DFT results

At the LAK level, Ru-site Re (Re_Ru) in RuAsP in Pmn2_1 (1 in 8) (remark: doubtful) shows a net spin moment of the cell of 1 μB.

According to DFT-PBEsol, a neutral vacancy on the Sc sublattice (V_Sc) in MgScGaO4 in R3m (28-atom cell) has a net spin moment of the cell of 3.001 μB and a largest spin moment on one atom of 0.517 μB.

According to DFT-r2SCAN, a neutral vacancy on the Al sublattice (V_Al) (site 3 of 3) in ScGa4Al3N8 in Pm (32-atom cell) has a net spin moment of the cell of 3.001 μB and a largest spin moment on one atom of 0.559 μB.

According to DFT (LDA), the neutral F interstitial (F_i) in GaN (36-atom cell) (remark: doubtful) has a net spin moment of the cell of 0.000 μB and a largest spin moment on one atom of 0.000 μB.